compound  space group  case  functional  remark  result
RhAl  Pm-3m  in tension along [100], other stresses relaxed  DFT-r2SCAN  past the first instability in r2SCAN  ε_trans along [010] at ε_axial = +57.5% -11.3 %; ε_trans along [010] at ε_axial = +60% -11.5 %; ε_trans along [010] at ε_axial = +62.5% -11.7 %
Ru  P6₃/mmc  ordered alloy with Sb on 1 of 16 Ru sites, electrically neutral P-6m2 cell of Ru₁₅Sb, tensile test along [0001], fully relaxed apart from the imposed strain  DFT-r2SCAN  run without spin, though a magnetic state lies lower at the highest stress  ε_trans along [2-1-10] at ε_axial = +1% -0.2 %; ε_trans along [2-1-10] at ε_axial = +2.5% -0.6 %; ε_trans along [2-1-10] at ε_axial = +5% -1.0 %; ε_trans along [2-1-10] at ε_axial = +7.5% -1.5 %; ε_trans along [2-1-10] at ε_axial = +8.8% -1.7 %; ε_trans along [2-1-10] at ε_axial = +10% -1.9 %